DFT results

monoclinic AcSb$_{3}$S$_{6}$ (space group P2$_{1}$/m)
functional: r2SCAN+rVV10
average net Bader charge per Ac atom: 2.05 e
average net Bader charge per Sb atom: 1.28 e
average net Bader charge per S atom: -0.98 e

orthorhombic MnCu$_{2}$Se$_{4}$ (space group Imma)
functional: DFT (r2SCAN)
average net Bader charge per Cu atom: 0.52 e
average net Bader charge per Mn atom: 1.16 e
average net Bader charge per Se atom: -0.55 e

monoclinic Sn$_{3}$Au$_{8}$Sr$_{2}$Ba (space group C2/m)
functional: DFT (r2SCAN)
average net Bader charge per Ba atom: 1.36 e
average net Bader charge per Sr atom: 1.46 e
average net Bader charge per Au atom: -0.71 e
average net Bader charge per Sn atom: 0.46 e

tetragonal Sn$_{2}$Pd$_{9}$La (space group P4/mmm)
functional: DFT (r2SCAN)
average net Bader charge per La atom: 1.46 e
average net Bader charge per Pd atom: -0.35 e
average net Bader charge per Sn atom: 0.86 e

orthorhombic AlTi$_{2}$Hf (space group Cmcm)
functional: DFT (r2SCAN)
average net Bader charge per Hf atom: 0.11 e
average net Bader charge per Ti atom: 0.52 e
average net Bader charge per Al atom: -1.15 e

TiPd9Sb2 (space group P4/mmm)
functional: DFT (r2SCAN)
average net Bader charge per Ti atom: 1.59 e
average net Bader charge per Pd atom: -0.31 e
average net Bader charge per Sb atom: 0.58 e

tetragonal AlPt$_{2}$Zr$_{2}$ (space group P4/mbm)
functional: DFT (r2SCAN)
average net Bader charge per Zr atom: 1.77 e
average net Bader charge per Pt atom: -2.09 e
average net Bader charge per Al atom: 0.64 e

hexagonal RuZr$_{6}$Sb$_{2}$ (space group P$\bar{6}$2m)
functional: DFT (r2SCAN)
average net Bader charge per Zr atom: 1.04 e
average net Bader charge per Ru atom: -2.53 e
average net Bader charge per Sb atom: -1.85 e

tetragonal Al$_{2}$GaNi$_{5}$ (space group I4/mmm)
functional: DFT (r2SCAN)
average net Bader charge per Ni atom: -0.84 e
average net Bader charge per Ga atom: 0.32 e
average net Bader charge per Al atom: 1.94 e

tetragonal PtCaSr$_{2}$Ba (space group P4/mmm)
functional: DFT (r2SCAN)
average net Bader charge per Ba atom: 0.50 e
average net Bader charge per Sr atom: 0.99 e
average net Bader charge per Ca atom: 0.56 e
average net Bader charge per Pt atom: -2.79 e

rhombohedral tristrontium dibismuthide (space group R$\bar{3}$c)
functional: r2SCAN+rVV10
average net Bader charge per Sr atom: 1.39 e
average net Bader charge per Bi atom: -2.09 e

tetragonal Al$_{2}$ZnTi$_{3}$ (space group P4/mmm)
functional: DFT (r2SCAN)
average net Bader charge per Ti atom: 0.86 e
average net Bader charge per Zn atom: -1.00 e
average net Bader charge per Al atom: -0.79 e

hexagonal Ga$_{7}$Pt$_{12}$La$_{2}$ (space group P$\bar{6}$)
functional: DFT (r2SCAN)
average net Bader charge per La atom: 1.73 e
average net Bader charge per Pt atom: -0.73 e
average net Bader charge per Ga atom: 0.76 e

orthorhombic ScY$_{2}$Te (space group Amm2)
functional: r2SCAN+rVV10
average net Bader charge per Y atom: 0.98 e
average net Bader charge per Sc atom: -0.14 e
average net Bader charge per Te atom: -1.81 e

orthorhombic Ga$_{3}$Ba$_{2}$Si (space group Fmmm)
functional: DFT (r2SCAN)
average net Bader charge per Ba atom: 1.22 e
average net Bader charge per Ga atom: -0.51 e
average net Bader charge per Si atom: -0.91 e

Na3Pb2PaTe6 (space group C2/m)
functional: r2SCAN+rVV10
average net Bader charge per Na atom: 0.85 e
average net Bader charge per Pb atom: 0.79 e
average net Bader charge per Pa atom: 1.93 e
average net Bader charge per Te atom: -1.01 e

trigonal Al$_{2}$BaSi$_{2}$ (space group P$\bar{3}$m1)
functional: DFT (r2SCAN)
average net Bader charge per Ba atom: 1.24 e
average net Bader charge per Al atom: 1.77 e
average net Bader charge per Si atom: -2.39 e

La2SbP (space group P4/mmm)
functional: r2SCAN+rVV10
average net Bader charge per La atom: 1.65 e
average net Bader charge per Sb atom: -1.56 e
average net Bader charge per P atom: -1.74 e

Pd7Pt2Bi2 (space group Imm2)
functional: DFT (r2SCAN)
average net Bader charge per Pd atom: -0.12 e
average net Bader charge per Pt atom: -0.30 e
average net Bader charge per Bi atom: 0.71 e

triclinic K$_{2}$Pu$_{3}$O$_{14}$Se$_{2}$ (space group P$\bar{1}$)
functional: r2SCAN+U
average net Bader charge per K atom: 0.90 e
average net Bader charge per Pu atom: 2.76 e
average net Bader charge per Se atom: 2.07 e
average net Bader charge per O atom: -1.02 e

TlTcHBr6 (space group P1)
functional: r2SCAN+rVV10
average net Bader charge per Tl atom: 0.73 e
average net Bader charge per Tc atom: 1.40 e
average net Bader charge per H atom: 0.28 e
average net Bader charge per Br atom: -0.40 e

monoclinic Cr$_{32}$N$_{3}$ (space group P2/m)
functional: DFT (r2SCAN)
average net Bader charge per Cr atom: 0.15 e
average net Bader charge per N atom: -1.64 e

6H-zinc monoselenide
functional: DFT (r2SCAN)
average net Bader charge per Zn atom: 0.83 e
average net Bader charge per Se atom: -0.83 e

monoclinic AlTeS$_{3}$ (space group P2$_{1}$/c)
functional: r2SCAN+rVV10
average net Bader charge per Al atom: 2.34 e
average net Bader charge per Te atom: 0.97 e
average net Bader charge per S atom: -1.10 e

A15 Ta$_{3}$Ge
functional: DFT (r2SCAN)
average net Bader charge per Ta atom: 0.37 e
average net Bader charge per Ge atom: -1.11 e

CsBiSiS4 (space group P21/c)
functional: r2SCAN+rVV10
average net Bader charge per Cs atom: 0.84 e
average net Bader charge per Bi atom: 1.43 e
average net Bader charge per Si atom: 2.70 e
average net Bader charge per S atom: -1.24 e

orthorhombic Th$_{2}$BeSrN$_{4}$ (space group Cmcm)
functional: DFT (r2SCAN)
average net Bader charge per Sr atom: 1.51 e
average net Bader charge per Be atom: 1.67 e
average net Bader charge per Th atom: 2.39 e
average net Bader charge per N atom: -1.99 e

cubic Co$_{2}$FeW (space group Fm$\bar{3}$m)
functional: DFT (r2SCAN)
average net Bader charge per W atom: 0.41 e
average net Bader charge per Fe atom: 0.30 e
average net Bader charge per Co atom: -0.36 e

MnPd7 (space group Cmmm)
functional: DFT (r2SCAN)
average net Bader charge per Mn atom: 0.98 e
average net Bader charge per Pd atom: -0.14 e

monoclinic AuSc$_{2}$Ge (space group P2$_{1}$/m)
functional: DFT (r2SCAN)
average net Bader charge per Sc atom: 1.62 e
average net Bader charge per Au atom: -1.76 e
average net Bader charge per Ge atom: -1.47 e

Sr2Pt4ZnGe3 (space group P-4m2)
functional: DFT (r2SCAN)
average net Bader charge per Sr atom: 1.44 e
average net Bader charge per Pt atom: -1.05 e
average net Bader charge per Zn atom: 0.42 e
average net Bader charge per Ge atom: 0.30 e

rhombohedral BaLa$_{3}$B$_{4}$O$_{12}$ (space group R32)
functional: DFT (r2SCAN)
average net Bader charge per Ba atom: 1.67 e
average net Bader charge per La atom: 2.27 e
average net Bader charge per B atom: 2.41 e
average net Bader charge per O atom: -1.51 e